DFT results

Task: estimate the PET-OMat-S (machine-learned potential) result for the (110) surface of HfTiNbN3 (space group I4mm) (4.4 Å film).
Answer: surface energy per unit area 1.06 J m-2

Task: estimate the PBE result for the AlInO3(11-20) surface (space group R3c) (10.4 Å slab).
Answer: surface energy per unit area 1.19 J m-2

Q: What does PET-OMat-S (machine-learned potential) give for the LaNiSi(110) surface (space group I41md) (4.4 Å slab)?
A: The surface energy per unit area is 1.06 J m-2.

Q: What does r²SCAN give for the NiZnAl4(100) surface (space group I422) (9.1 Å slab)?
A: The surface energy per unit area is 1.19 J m-2.

As measured, GaP (F-43m) has a surface energy of 2.6 J/m² (single crystal, (100) face, indentation bend fracture).
Q: What does MACE-MPA-0 (machine-learned potential) give for the hexagonal GaP(11-20) surface (3.8 Å slab)?
A: The surface energy per unit area is 0.64 J m-2.

Task: estimate the r2SCAN+D3(BJ)-ATM result for the (110) surface of Sc3InN4 (space group P4/mmm) (9.1 Å film).
Answer: surface energy per unit area 1.41 J m-2

Q: What does SevenNet-0 (machine-learned potential) give for the CoAuSi2(010) surface (space group Pmc21) (12.0 Å slab)?
A: The surface energy per unit area is 0.95 J m-2.

Q: What does PBEsol give for the ordered W0.5Mo0.5Si2(010) surface (space group P21/m) (9.0 Å slab)?
A: The surface energy per unit area is 2.47 J m-2.

Task: estimate the PBEsol result for the AlB2N3(11-20) surface (space group P3m1) (8.2 Å slab).
Answer: surface energy per unit area 1.32 J m-2

Task: estimate the PBEsol result for the rock-salt ScS(110) surface (7.3 Å slab).
Answer: surface energy per unit area 1.13 J m-2

Q: What does PBE give for the IrCoSi2(100) surface (space group P21) (13.7 Å slab) (remark: doubtful: it includes the strain energy of another functional's geometry)?
A: The surface energy per unit area is 2.14 J m-2.

Q: What does PBEsol give for the LaNi2Ge2(100) surface (space group I4/mmm) (6.2 Å slab)?
A: The surface energy per unit area is 1.49 J m-2.

Q: What does PBE give for the MoCoSi(001) surface (space group Pnma) (10.4 Å slab)?
A: The surface energy per unit area is 2.87 J m-2.

Q: What does r2SCAN+rVV10 give for the (11-20) surface of NiAl3 (space group R-3m) (4.3 Å film) (remark: doubtful: it includes the strain energy of another functional's geometry)?
A: The surface energy per unit area is 1.62 J m-2.

Task: estimate the PBEsol result for the B2 FeAl(110) surface (4.0 Å slab).
Answer: surface energy per unit area 2.08 J m-2

Task: estimate the PBE result for the (11-20) surface of InAlAsSb (space group R3m) (7.9 Å film).
Answer: surface energy per unit area 0.24 J m-2

Task: estimate the SevenNet-l3i5 (machine-learned potential) result for the VCoCuAl(110) surface (space group P4mm) (3.9 Å slab).
Answer: surface energy per unit area 1.96 J m-2

Task: estimate the PBE+U+D3 result for the LaCuOS(11-20) surface (space group P-6m2) (4.0 Å slab).
Answer: surface energy per unit area 0.60 J m-2

In experiments on Co (β (HCP), P63/mmc), the mean surface energy is 2.1 J/m².
Q: What does PBEsol give for the hcp Co(0001) surface (5.9 Å slab)?
A: The surface energy per unit area is 2.57 J m-2.

Q: What does PBEsol give for the α-Th(110) surface (7.0 Å slab)?
A: The surface energy per unit area is 1.40 J m-2.

Q: What does PBE give for the rutile VO2(100) surface (space group P42/mnm) (4.5 Å slab)?
A: The surface energy per unit area is 0.72 J m-2.

Q: What does PBE give for the Y2CoAgBi2(11-20) surface (space group R3m) (4.6 Å slab) (remark: doubtful: it includes the strain energy of another functional's geometry)?
A: The surface energy per unit area is 0.83 J m-2.

Task: estimate the PBE result for the NiAg(11-20) surface (space group P-6m2) (5.5 Å slab).
Answer: surface energy per unit area 1.10 J m-2

Task: estimate the r²SCAN result for the Ca2P(10-11) surface (space group R-3m) (14.2 Å slab) (remark: doubtful: it includes the strain energy of another functional's geometry).
Answer: surface energy per unit area 0.59 J m-2